Calculated properties

With PBEsol, we obtain for orthorhombic GeO8Si2Sn (No. 65) an electron band mass of 0.28 m_0.
Calculations on W4SeS7 (Cm) (-3.6% biaxial strain in the (100) plane) with GFN1-xTB (tight binding) (remark: doubtful) yield an electron band mass of 0.57 m_0.
With MACE-MPA-0 (machine-learned potential), we obtain for hexagonal CrSn2 (No. 181) (remark: not the ground state) a lowest optical-branch frequency at the BZ center (negative for an imaginary mode) of 29.91 cm-1.
Calculations on Si-XII (+0.5% uniaxial strain along [0001]) with Stillinger-Weber (force field) (remark: without LO-TO splitting) yield a highest optical phonon frequency at Γ of 540 cm-1. Measurements on unstrained Si (Fd-3m) find a highest zone-centre phonon of 520 cm⁻¹ (Raman scattering).
With r2SCAN, we obtain for rhombohedral Al3CdGaO8Zn (No. 160) (-1.5% biaxial strain in the (0001) plane) an electron band mass of 0.33 m_0.
With LDA, we obtain for a two-dimensional (2D) nanosheet of Bi2GeTe4 (remark: doubtful) an E_vac − E_CBM of 5.01 eV.
With rigid-ion Morse (force field), we obtain for ZrO2 (P42/nmc) (+2% uniaxial strain along [110]) (remark: doubtful) a strain energy per atom of 8.511 meV per atom and an axial stress under uniaxial loading (tensile positive) of 12.30 GPa.
Calculations on CaVSnO5 (C2/c) with PBE+U yield a lattice parameter a of 7.077 Å, a b-axis lattice constant of 9.288 Å, a unit-cell parameter c of 7.377 Å and an interaxial angle β in the conventional cell of 114.8 degrees.
With rVV10, we obtain for monoclinic Ge3S2Se2Sn (No. 6) a lattice parameter a of 4.459 Å, a b-axis lattice constant of 3.921 Å, a unit-cell parameter c of 11.21 Å, a crystal density of 4.733 g/cm³, an average distance from each atom to its closest neighbor of 2.535 Å and an interaxial angle β in the conventional cell of 90.44 degrees.
Calculations on orthorhombic HgMg2STe3Zn (No. 25) (+1% biaxial strain in the (001) plane, other dimensions held) with HSE06@PBE yield a computed direct band gap of 1.384 eV.
Calculations on ZrMoN2 (R-3m) (at 5 GPa) with TPSS yield a D(E) averaged from about 0.2 eV below to about 0.2 eV above E_F of 0.510 states/eV per atom and an average v_F of 4.915 10⁵ m/s.
Calculations on a two-dimensional (2D) nanosheet of MoTe4Ti with rev-vdW-DF2 yield a computed band gap E_g of 0.00 eV.